At the rev-vdW-DF2//r2SCAN+rVV10 level, the reaction O-H* + GaCl3 → O-GaCl2* + HCl (first ligand exchange) on hydroxylated wurtzite ZnO(0001) with 5.6 bridging OH/nm² (1.08 nm² slab cell) (remark: r2SCAN+rVV10 missed its lab check on barriers; the polar slab has an unscreened field; the saddle may be that of another motion) shows a forward barrier from an intermediate state of 1.84 eV, a relative energy of the transition state (zero = separated reactants) of -1.59 eV, a reverse activation barrier with an intermediate as starting state of 1.19 eV and an Ea,overall incl. desorption (largest energy increase from any state to a later one) of 2.24 eV. At the RPBE//r2SCAN+rVV10 level, the etch step (*O)SiF3 + HF(g) + HF(g) → *OH + HF(g) + SiF4(g) (HF breaking the last Si-O back bond, with a second HF as the proton's relay; once the site has reacted with 1 HF) on low-quartz SiO2 (0001) surface capped with F at 9.7 atoms per nm² (periodic slab with a lateral area of 1.44 nm²) (remark: r2SCAN+rVV10 missed its lab check on barriers; a higher saddle may lie on the way; the saddle covers only a later part of the step) shows a transition state energy ETS referenced to the free reactants of 1.90 eV. At the r2SCAN+rVV10//rev-vdW-DF2 level, the Ru(0001) surface reaction step RuF5(s) + AlH3(s) → AlH3F(s) + RuF4(s), with (s) denoting an adsorbed surface species (remark: the same calculation in rev-vdW-DF2 missed its lab check) shows an activation energy relative to the separately adsorbed reactants of 0.28 eV. According to r2SCAN meta-GGA, an O atom (bonded to 2 In and 2 Zn; to 1 In and 3 Zn without the defect; 2.96 Å from the defect) at an O vacancy holding two H (charge 0; as two H on metals; the missing O was bonded to 2 In and 2 Zn; nearest metals Zn at 1.9 Å, Zn at 2.3 Å, In at 2.4 Å, In at 2.6 Å and Zn at 2.7 Å) in In-Zn-O in the amorphous phase (In:Zn at. ratio 1:3) (remark: not checked against measurements; a learned potential made the glass; includes a lasting rearrangement of the glass; with the core hole its sign may differ) has an initial-state chemical shift of the O 1s binding energy from its mean in the defect-free film of -0.39 eV and an initial-state oxygen 1s core-electron binding energy minus that of the same atom without the defect of 0.14 eV. At the transition-state theory on r2SCAN on r2SCAN+rVV10 geometries level, one CO molecule in BPSG dielectric containing three boron and two phosphorus atoms per 14 silicon atoms (represented by Si28B6P4O75) (remark: not checked against measurements; the glass is a bond-switching model; uncertain by an order of magnitude or more; a real film may be far more permeable; in some cells what the saddle joins is unconfirmed, or the top is approximate, as no saddle converged) shows a base-10 logarithm of the dilute-gas permeability P in mol/(m s Pa) at 25 °C, median across 5 cells of -32.5, a base-10 logarithm of the dilute-gas permeability P in mol/(m s Pa) at 200 °C, median across 5 cells of -26.1, a base-10 logarithm of the dilute-gas permeability P in mol/(m s Pa) at 400 °C, median across 5 cells of -22.8 and a base-10 logarithm of the dilute-gas permeability P in mol/(m s Pa) at 900 °C, median across 5 cells of -19.4. At the scalar-relativistic r2SCAN level, a neutral Li atom interacting with a neutral Ar atom in vacuum (lowest electronic state found, interaction energy divided by the bare nuclear Coulomb repulsion) (remark: not checked against measurements) shows a screening function φ(1.2 Å) of 0.0186, a screening function φ(1.3 Å) of 0.0135, a screening function φ(1.4 Å) of 0.00972, a screening function φ(1.5 Å) of 0.00694, a screening function φ(1.6 Å) of 0.00494 and a screening function φ(1.8 Å) of 0.00253. At the ωB97X-D3(BJ) level, gaseous IrBr(CO)3⁺ (doublet, cation of: bromotricarbonyliridium) shows a ZPE correction of 0.721 eV, a lowest harmonic vibrational frequency of 59 1/cm and a highest normal-mode frequency (harmonic) of 2340 1/cm. According to DD-r2SCAN, Rh on Hf's site in monoclinic HfO2 [P21/c] (in its lowest form at each charge) (remark: the spin is unsure; the supercell may bias an open shell's anisotropy; not checked against measurements) has a biaxial strain coefficient of the formation energy ((001) plane, tensile strain positive) in charge state +1, Fermi energy at the valence-band maximum of 161 meV/% and a strain coefficient of the formation energy for uniaxial stress along [100], tension positive, charge state q = +1, EF = VBM of 41 meV/%. At the r2SCAN meta-GGA level, a Zn atom (neighbours O at 1.93, 1.98, 2.07 and 2.14 Å; nearest metal Ga at 3.06 Å; 2.06 Å from the defect) at an O vacancy (charge +2; the missing O was bonded to 1 Ga and 3 Zn; nearest metals Zn at 2.1 Å, Zn at 2.1 Å, Ga at 2.1 Å, Zn at 2.3 Å and Ga at 3.1 Å) in InGaZnO4 in the amorphous state (remark: not checked against measurements; a learned potential made the glass; without the cell's charged background, about 0.2 eV higher per unit of positive charge; with the core hole its sign may differ) shows an initial-state chemical shift of the Zn 1s binding energy from its mean in the defect-free film of 0.94 eV and an initial-state zinc 1s core-electron binding energy minus that of the same atom without the defect of 0.55 eV. According to transition-state theory on rev-vdW-DF2//r2SCAN+rVV10, the reaction SiHCl3(g) → SiHCl2* + Cl* (dissociative adsorption) at two neighbouring rebonded atoms at a step's foot (bare Ge and bare Ge) on otherwise hydrogen-terminated Si(001) 2x1 surface with rebonded SB-type steps (4.73 nm² slab cell) (remark: r2SCAN+rVV10 missed its lab check on barriers) has a base-10 logarithm of the rate constant (s⁻¹) at 800 °C, with the adsorbed state as the initial state of 11.5 and a base-10 logarithm of the rate constant (s⁻¹) at 1000 °C, with the adsorbed state as the initial state of 11.6. At the DFT (PBEsol) level, wurtzite-structure Al0.67Sc0.33N with 16.7% of its cation sites occupied by Ga ((0001) epitaxial film, 0% biaxial strain, alloy modeled by one Al24Sc16Ga8N48 SQS) (remark: the same calculation in r2SCAN+rVV10 missed its lab check) shows a high-frequency dielectric constant perpendicular to the c axis of 5.60 and an ion-clamped dielectric constant parallel to c of 5.90. According to HSE06 on r2SCAN geometries, an O atom (bonded to 2 Ga and 1 Zn at 1.83 to 1.96 Å) (the higher in coupling of 2 such) in a-In–Ga–Zn–O with cation ratio In:Ga:Zn = 1:3:2 (quenched, defect-free, sample ID 7) (remark: such values missed their lab check; a learned potential made the glass) has a ¹⁷O quadrupolar coupling constant C_Q of 5.32 MHz. According to HSE06 hybrid DFT, a Si dangling bond (backed by two N and one O) with P in place of the Si near the interface of SiO2 on Si3N4 (0.7 Å into the amorphous Si3N4 from interface 2) (remark: one site in one model; this method missed its lab check) has an isotropic part of the P-31 hyperfine tensor on the atom with the most spin, charge state -1 of 230.5 MHz. According to transition-state theory on rev-vdW-DF2//r2SCAN+rVV10, the reaction Hf(NMe2)4 → Hf(NMe2)3* + NMe2* (Hf(NMe2)4 = tetrakis(dimethylamido)hafnium) at a full inhibitor layer of acetic acid (bound by AcOH → C2H3O2* + ½ H2; 7.4 per nm²) on clean (110) surface of tungsten (A = 1.48 nm², P = 10 Pa) (remark: not checked against measurements; from a constrained structure, not a true saddle; the final products' energy is unknown; the inhibitors move aside, over an unknown barrier; with estimated vibrations) has a lg(r_net / s⁻¹) per site, competing pathways excluded, T = 150 °C of -80.3, a lg(r_net / s⁻¹) per site, competing pathways excluded, T = 250 °C of -66.3 and a lg(r_net / s⁻¹) per site, competing pathways excluded, T = 350 °C of -56.8. At the rev-vdW-DF2 level, a bilayer of MoSSe (S-Mo-Se from the bottom) in AbA CaC stacking (stacking sequence read from the bottom up, capital letters denote anions) (remark: not checked against measurements) shows a theoretical Eg of 0.85 eV. At the scalar-relativistic r2SCAN level, a neutral Cd atom interacting with a neutral Lu atom in vacuum (lowest electronic state identified) shows a HOMO eigenvalue at an interatomic distance of 0.9 Å of -3.83 eV, a HOMO eigenvalue at an interatomic distance of 1 Å of -3.71 eV, a HOMO eigenvalue at an interatomic distance of 1.1 Å of -3.59 eV, a HOMO eigenvalue at an interatomic distance of 1.2 Å of -3.46 eV, a HOMO eigenvalue at an interatomic distance of 1.3 Å of -4.33 eV and a HOMO eigenvalue at an interatomic distance of 1.4 Å of -4.32 eV. At the r2SCAN+rVV10 level, adsorbed OH on a bare monoclinic ZrO2 (-111) surface (molecularly adsorbed at 0.75 per nm²) (remark: not checked against measurements) shows an E_slab+ads − E_slab − E_ads,free of -1.90 eV. At the r2SCAN meta-GGA level, a phosphorus-on-silicon substitution in beta-Si3N4 (total spin moment of 1 μB in the 0 charge state and 0 μB in the -1 charge state, with a metastable structure in the 0 charge state) (remark: one charge is never the lowest (negative U); it has rearranged away from the named sites; such energies were too low in their lab check) shows a Franck-Condon photoionization energy for electron release from charge -1 of 4.40 eV and a vertical emission energy for recombination of a valence band hole with the defect in charge state -1 of 0.59 eV. According to r2SCAN on r2SCAN+rVV10 geometries, the 10-cation-layer free-standing (0001) slab of hexagonal wurtzite AlN (P63mc) (without adsorbed species) (remark: not checked against measurements; unsure, as the film's gap is nearly or fully closed in r2SCAN+rVV10; includes the effect of the field from its faces' net charge) has a slab energy in excess of the bulk crystal divided by the total area of both surfaces of 3.977 J m-2 and a relative energy (bulk P63mc wurtzite taken as zero) of 413.7 meV per cation. At the RPBE//r2SCAN+rVV10 level, the reaction Al* + H(Me2amd)(g) → Al(Me2amd)* + H* (on O) (Me2amd = N,N'-dimethylacetamidinate) at a top Al atom (originally bonded to 3 O) on bare alpha-Al2O3(0001) (lateral cell area of 1.37 nm²) (remark: not checked against measurements; a state may be metastable) shows a ligand uptake energy (negative = exothermic) of -1.49 eV. According to r2SCAN+rVV10, the reaction Cl* + H* → HCl(g) (recombinative desorption; both atoms leave one Si atom) with both atoms from the first of two neighbouring top atoms that aren't dimerised (SiH-Cl and SiH-H) on otherwise H-covered Si (001)-2×1 surface with −3.0% in-plane lattice strain (2.22 nm² slab cell) has a transition-state interatomic distance of the H–Cl bond made in the reaction of 1.50 angstrom, a TS bond length of the Si–H bond that is cleaved of 1.73 angstrom, a TS bond length of the Si–Cl bond that is cleaved of 2.86 angstrom and a lower limit of the transition-state imaginary frequency of 261 1/cm. According to RPBE on r2SCAN geometries, hexagonal MoC [P-6m2] has an E_form (against diamond) of -0.18 eV per atom. At the r2SCAN + a Boltzmann size-effect model level, ZrAu3 [Pmmn] ((001) top surface, current along [100], single crystal with fully diffuse surfaces, with the a axis shorter than b) (remark: not checked against measurements; its bulk resistivity comes from a calculation that missed its lab check) shows a square-wire resistivity at 295 K and 5 nm linewidth of 71.8 micro-ohm cm, a square-wire resistivity at 295 K and 10 nm linewidth of 50.8 micro-ohm cm and a square-wire resistivity at 295 K and 20 nm linewidth of 40.8 micro-ohm cm. At the RPBE-D3//r2SCAN+rVV10 level, atomic O adsorbed on Ge(111), with one H on each top Ge atom (areal density of adsorbates: 0.80 nm⁻²) (remark: not checked against measurements; at best metastable, as a reacted form is lower in r2SCAN+rVV10; a bond of the surface opens) shows an E_slab+ads − E_slab − E_ads,free of -4.24 eV and an E(adsorbate/surface) − E(surface) − ½E(O2) of -1.35 eV. According to r2SCAN+rVV10, the etch reaction LaF3(s) + 3 Hacac(g) → La(acac)3(g) + 3 HF(g) of bulk solid phase of LaF3 [P-3c1] has an overall reaction energy per removed atom of 3.93 eV. At the LAK on r2SCAN geometries level, an O atom (bonded to 1 In and 2 Ga at 1.86 to 2.28 Å) in a-In–Ga–Zn–O with cation ratio In:Ga:Zn = 3:1:1 (quenched, defect-free, sample ID 1) (remark: such values missed their lab check; a learned potential made the glass) shows a ¹⁷O quadrupolar coupling constant C_Q of 4.97 MHz. At the LAK on r2SCAN geometries level, P63mc 4H-SiC with 0.781% substitution of C by Sn (3.8×10²⁰ cm⁻³) (dopants: neutral and periodic, site: hexagonal, neighbors: 4 Si, lattice: undoped r2SCAN, site symmetry: 3m, SOC: off) (remark: not checked against measurements; another form is close in energy, and other methods may prefer it) shows a doping-induced shift of the lowest level of the split conduction band edge of -0.146 eV, an unfolding weight of the lowest-energy CBM sublevel of 27 %, a dopant-induced shift of the second-lowest CBM sublevel of 0.013 eV and a spectral weight carried by the second-lowest level arising from the conduction-band-edge splitting of 66 %. According to r2SCAN-D4/SMD//B3LYP-D4, the aqueous cleavage of the Si-Si bond of SiHF2-SiH3 (a cluster model of silicon) by HF (3 further explicit waters, etchant at 1 mol/L, associative path) (remark: this method missed its lab check; the change with temperature is unreliable) has a log₁₀(k_TST/s⁻¹) per bond (80 °C, [etchant] = 1 M) of 1.5. According to r2SCAN + T-matrix and Boltzmann transport, a tungsten-on-gallium substitution in monoclinic Ga2O3 (1×10²⁰ defects per cm³ on octahedral gallium sites, each of charge +3, ignoring scattering by free electrons and holes) (remark: this method missed its lab check on dopants that give free carriers; the change in the bonds probably reaches beyond the atoms calculated) has a mean rate of pure mass-difference scattering of phonons by defects at 1.5 THz of 1.7 ns⁻¹, a mean rate of pure mass-difference scattering of phonons by defects at 2 THz of 9.6 ns⁻¹, a mean rate of pure mass-difference scattering of phonons by defects at 3 THz of 82 ns⁻¹, a mean rate of pure mass-difference scattering of phonons by defects at 4 THz of 53 ns⁻¹ and a mean rate of pure mass-difference scattering of phonons by defects at 6 THz of 26 ns⁻¹. At the CCSD(T)//PBE0-D3(BJ) level, the gas-phase reaction B(OEt)3 → B(OH)(OEt)2 + C2H4 (remark: not checked against measurements) shows a one-step activation enthalpy at 298 K of 276.9 kJ/mol. At the r2SCAN meta-GGA level, LiCa2Ge3 [Pnnm] (r2SCAN structure, axes c < a < b) shows a Sharvin conductance per unit area through the (111) plane of 0.268 ×10¹⁵ S/m². At the optB88-vdW//PBE0-D3(BJ) level, the gas-phase reaction AlH2(acac) → AlH2 + acac (acac: acetylacetonate) (remark: not checked against measurements) shows an enthalpy change for the reaction at 298 K of 552.1 kJ/mol.